## ZrMnPd6 (P4/mmm)
GGA-PBEsol results
volume: 15 Å3/atom

## La2OIBr (C2/m)
r2SCAN+D3(BJ) results
mean first-shell distance at the La site: 2.393 Å

## Cs2AgBiCl6 double perovskite (Fm-3m), (001)-plane biaxial strain: -0.75%
DSH results
computed E_g (direct): 5.011 eV

## MnHgF2 (C2/m), +3% biaxial strain in the (001) plane
GGA-PBEsol results
a-axis length: 15.17 Å
cell length b: 3.399 Å
cell length c: 5.937 Å
crystallographic density D_x: 6.437 g cm⁻³
average nearest-neighbour interatomic distance: 2.466 Å
shortest center-to-vertex distance in the Hg coordination polyhedron: 3.399 Å